Calculated properties

amorphous InGaZnO4 (cooled at 270 K/ps), O atom (bonded to 1 In and 3 Zn at 1.95 to 2.12 Å), defect-free, quenched sample 7 by HSE06 on r2SCAN geometries (remark: such values missed their lab check; a learned potential made the glass) -> ¹⁷O C_Q 3.91 MHz
4H-silicon carbide [P6_3mc], Ni in an interstitial position, 4H structure, charge-neutral defects, mean over crystallographic directions by PBEsol (partly with r2SCAN force constants) + T-matrix and Boltzmann transport (remark: the same calculation in r2SCAN missed its lab check; from a small supercell, whose images affect the defect strongly) -> lattice thermal conductivity at room temperature for a defect concentration of 1 × 10¹⁷ cm⁻³ 422 W/(m K), κ_L at room temperature with 1 × 10¹⁸ defects/cm³ 400 W/(m K), lattice thermal conductivity (LTC) with 1 × 10^19 defects/cm^3 at room temperature 319 W/(m K), lattice heat conductivity for 1 × 10²⁰ defects per cubic centimetre at room temperature 184 W/(m K)
HfSiO4 (hafnium silicate) [I4_1/amd], Na in an interstitial position, minimum-energy geometry along the jump path by DFT-PBEsol (remark: not checked against measurements) -> lowest eigenvalue of the elastic dipole tensor in charge state +1, with the Fermi level at the VBM (positive for lattice expansion) 3.4 eV, median eigenvalue of P_ij for q = +1 and E_F = E_v (positive = lattice expansion) 10.2 eV, largest elastic dipole eigenvalue at charge +1, Fermi energy at the valence-band maximum (positive if the lattice expands) 16.5 eV
substrate-free HfO2 film with a thickness of 6 cation layers, cut parallel to the (100) plane of the polar Pca21 crystal, polar axis: c, substitution: 3 O → 2 N, substitutions per face per cell: 1, cell area: 25 Å² by r2SCAN+rVV10 (remark: not checked against measurements) -> mean interplanar spacing of cation planes 1 and 2 over both film surfaces, indexed from each surface inwards 2.428 Å, mean interplanar spacing of cation planes 2 and 3 over both film surfaces, indexed from each surface inwards 2.591 Å, mean interplanar spacing of cation planes 3 and 4 over both film surfaces, indexed from each surface inwards 2.610 Å